Computed values

When the Al2Ga2Eu (100) surface in No. 139 (8.4 Å film) is calculated with HSE06, the spin polarization near the Fermi level is -7.29 % and the largest single-site spin moment (m_max) is 7.043 μ_B.